Simulation summary

Q: What does r2SCAN give for Sc4RuCu2In intermetallic (space group R-3m)?
A: The absorption of a small sphere in water (400 to 700 nm) is 17 μm²/μm³ and the absorption of a small sphere in water (700 to 1350 nm) is 9.0 μm²/μm³.

Q: What does r2SCAN give for Sr2Ag3Ga5 (space group P-4m2)?
A: The absorption of a small sphere in water (400 to 700 nm) is 17 μm²/μm³ and the absorption of a small sphere in water (700 to 1350 nm) is 4.7 μm²/μm³.

Task: estimate the r2SCAN result for Mg2NiAu8 intermetallic (space group Immm).
Answer: absorption of a small sphere in water (400 to 700 nm) 20 μm²/μm³ and absorption of a small sphere in water (700 to 1350 nm) 3.5 μm²/μm³

Q: What does r2SCAN give for Mg4Ag15Ga intermetallic (space group P4/mmm)?
A: The absorption of a small sphere in water (400 to 700 nm) is 28 μm²/μm³ and the absorption of a small sphere in water (700 to 1350 nm) is 0.70 μm²/μm³.

Task: estimate the r2SCAN result for Ba2Pd3In intermetallic (space group R-3m).
Answer: absorption of a small sphere in water (400 to 700 nm) 22 μm²/μm³ and absorption of a small sphere in water (700 to 1350 nm) 7.5 μm²/μm³

Q: What does r2SCAN give for ZnIn2Ga2 (space group P4/mbm)?
A: The absorption of a small sphere in water (400 to 700 nm) is 4.0 μm²/μm³ and the absorption of a small sphere in water (700 to 1350 nm) is 0.98 μm²/μm³.

Q: What does r2SCAN give for CrGaAl intermetallic (space group P42/mmc)?
A: The absorption of a small sphere in water (400 to 700 nm) is 7.5 μm²/μm³ and the absorption of a small sphere in water (700 to 1350 nm) is 3.9 μm²/μm³.

Task: estimate the r2SCAN result for Ba2Au3P (barium gold phosphide) (space group Pmm2).
Answer: absorption of a small sphere in water (400 to 700 nm) 17 μm²/μm³ and absorption of a small sphere in water (700 to 1350 nm) 6.8 μm²/μm³

Task: estimate the r2SCAN result for ScGaAl2 intermetallic (space group P4/mmm).
Answer: absorption of a small sphere in water (400 to 700 nm) 8.8 μm²/μm³ and absorption of a small sphere in water (700 to 1350 nm) 5.1 μm²/μm³

Task: estimate the r2SCAN result for Ca2Pt4AgSi3 (calcium platinum silver silicide) (space group P-4m2).
Answer: absorption of a small sphere in water (400 to 700 nm) 25 μm²/μm³ and absorption of a small sphere in water (700 to 1350 nm) 6.0 μm²/μm³

Q: What does r2SCAN give for CaIn (space group Cmmm)?
A: The absorption of a small sphere in water (400 to 700 nm) is 23 μm²/μm³ and the absorption of a small sphere in water (700 to 1350 nm) is 5.7 μm²/μm³.

Task: estimate the r2SCAN result for Y2InC (yttrium indium carbide) (space group P63/mmc).
Answer: absorption of a small sphere in water (400 to 700 nm) 26 μm²/μm³ and absorption of a small sphere in water (700 to 1350 nm) 6.2 μm²/μm³